Calculated properties

| Formula | Space group | System | Theory | Remark | Result |
|---|---|---|---|---|---|
| scheelite-type LuVO4 | I41/a | - | HSE06+BSE | doubtful | binding energy of the lowest direct exciton 0.726 eV; energy of the lowest bright exciton 3.783 eV; refractive index at 589 nm with excitons 2.373 |
| trigonal Br6 Cs1 Ge1 Sc1 | P312, No. 149 | at 2 GPa | HSE06+BSE | - | binding energy of the lowest direct exciton 0.864 eV; energy of the lowest bright exciton 2.618 eV; refractive index at 589 nm with excitons 2.380 |
| monoclinic B2 Ba2 Ca1 O6 | C2/m, No. 12 | - | HSE06+BSE | - | binding energy of the lowest direct exciton 0.687 eV; refractive index at 589 nm with excitons 1.908 |
| rhombohedral Al1 B3 Ga1 N5 | R3m, No. 160 | - | HSE06+BSE | - | binding energy of the lowest direct exciton 0.486 eV; energy of the lowest bright exciton 4.153 eV; refractive index at 589 nm with excitons 2.190 |
| orthorhombic O4 P1 Rb2 Tl1 | Imm2, No. 44 | on the lattice of K2TlPO4 | G0W0+BSE | - | binding energy of the lowest direct exciton 0.887 eV; energy of the lowest bright exciton 5.223 eV; refractive index at 589 nm with excitons 1.887 |
| Ba2MgF6 | I4/mmm | -0.75% biaxial strain in the (001) plane | HSE06+BSE | - | binding energy of the lowest direct exciton 1.298 eV; refractive index at 589 nm with excitons 1.629 |
| trigonal barium metatantalate | P3̄1m, No. 162 | -0.8% biaxial strain in the (0001) plane | HSE06+BSE | - | binding energy of the lowest direct exciton 1.212 eV; energy of the lowest bright exciton 4.927 eV; refractive index at 589 nm with excitons 2.085 |
| monoclinic Br1 C1 I1 N2 Sr2 | Cm, No. 8 | - | G0W0+BSE | - | binding energy of the lowest direct exciton 1.381 eV; energy of the lowest bright exciton 5.591 eV; refractive index at 589 nm with excitons 1.870 |
| rhombohedral lanthanum cobalt hydride LaCoH₆ | R3̄m, No. 166 | -1.5% biaxial strain in the (0001) plane, other dimensions held | HSE06+BSE | doubtful | binding energy of the lowest direct exciton 0.625 eV; refractive index at 589 nm with excitons 2.760 |
| wurtzite-derived Mg₂PN₃ | - | +2% biaxial strain in the (100) plane, other dimensions held | HSE06+BSE | - | binding energy of the lowest direct exciton 0.616 eV; energy of the lowest bright exciton 5.076 eV; refractive index at 589 nm with excitons 2.178 |
| rhombohedral B2 Ba1 Ge1 O6 | R3̄, No. 148 | +1.5% uniaxial strain along [0001] | HSE06+BSE | - | binding energy of the lowest direct exciton 1.093 eV; energy of the lowest bright exciton 5.669 eV; refractive index at 589 nm with excitons 1.858 |
| LiO | P42/mnm | at 10 GPa | HSE06+BSE | - | binding energy of the lowest direct exciton 3.755 eV |